1. orthorhombic Co₃Ni₅B₄ [Amm2]: PET-OMat-S (machine-learned potential) wavenumber of the lowest-lying optical phonon at the Brillouin zone centre (negative if imaginary) 135.6 cm^-1